DFT results

Compound  Space group  System  Functional  Remark  Result
Cu₄Al₃  Immm  -  PBEsol  -  density of states N(E) averaged over approximately EF ± 0.2 eV 0.177 states/eV per atom
W₆PtAl  Pm3̄  -  LDA  doubtful  density of states N(E) averaged over approximately EF ± 0.2 eV 0.393 states/eV per atom
V₂MoSn  Ama2  (010) plane strained biaxially by +0.75%  BEEF-vdW  doubtful: the average over energy may be far from the value at the Fermi level itself, and can even change the other way  density of states N(E) averaged over approximately EF ± 0.2 eV 0.657 states/eV per atom
Cu2PbS2Te  Imm2  -  PBEsol  doubtful  density of states N(E) averaged over approximately EF ± 0.2 eV 0.732 states/eV per atom
Ca₂MgNi₄Al₃  P4̄m2  uniaxial strain ∥ [001]: +1.6%, transverse dimensions constant  v2-sregTM  doubtful  density of states N(E) averaged over approximately EF ± 0.2 eV 0.610 states/eV per atom
AgZnIn2  R-3m  +2.4% biaxial strain in the (0001) plane  r²SCAN  -  density of states N(E) averaged over approximately EF ± 0.2 eV 0.322 states/eV per atom; energy relative to the unstrained structure 4.783 meV per atom; mean in-plane stress σ∥ (positive = tensile) 1.411 GPa
IrCuAl₂  Cmme  pressurized to 3 GPa  optB88-vdW  -  density of states N(E) averaged over approximately EF ± 0.2 eV 0.083 states/eV per atom
cubic perovskite BaVO₃  -  -  r2SCAN-L  -  density of states N(E) averaged over approximately EF ± 0.2 eV 0.353 states/eV per atom; spin polarization near EF 84.99 %; maximum local spin moment 1.019 Bohr magnetons